DFT results

1. fragmentation of an isolated SnF(OH) molecule into SnF⁻ and OH upon electron attachment: ωB97M-V//ωB97X-D3(BJ) (remark: not checked against measurements) 0 K thermochemical threshold energy 3.05 eV
2. reaction CF3CH=CHF(g) + e⁻ → CHFCHCF2⁺(g) + F⁻(g) + e⁻, parent molecule: (E)-1,3,3,3-tetrafluoropropene: CCSD(T)//ωB97X-D3(BJ) (remark: not checked against measurements) 0 K thermochemical threshold energy 9.30 eV
3. gas-phase dissociative ionization e⁻ + nBu → nPr + CH2⁺ + 2 e⁻, parent molecule: butyl radical: B2GP-PLYP-D3(BJ)//ωB97X-D3(BJ) (remark: not checked against measurements) 0 K thermochemical threshold energy 14.37 eV
4. gas-phase ion-pair formation e⁻ + SiH2(OMe)2 → SiH(OMe)2⁺ + H⁻ + e⁻: CCSD(T)//ωB97X-D3(BJ) (remark: not checked against measurements) 0 K thermochemical threshold energy 9.65 eV
5. the gas-phase dissociative ionization e⁻ + CH2ClBr → CH2Br + Cl⁺ + 2 e⁻: B2GP-PLYP-D3(BJ)//ωB97X-D3(BJ) (remark: this method's mean absolute error is over its lab check's limit) 0 K thermochemical threshold energy 16.17 eV
6. the gas-phase dissociative ionization e⁻ + CHF2OCH3 → CHF2OCH2⁺ + H + 2 e⁻, parent molecule: difluoromethyl methyl ether: r2SCAN-D4//ωB97X-D3(BJ) 0 K thermochemical threshold energy 11.93 eV
7. reaction SiOFBr(g) + e⁻ → SiOF(g) + Br⁻(g): r2SCAN-D4//ωB97X-D3(BJ) (remark: not checked against measurements) 0 K thermochemical threshold energy 0.31 eV
8. gas-phase dissociative electron attachment e⁻ + AlCl(SMe) → Al(SMe) + Cl⁻: B2GP-PLYP-D3(BJ)//ωB97X-D3(BJ) (remark: not checked against measurements) 0 K thermochemical threshold energy -0.17 eV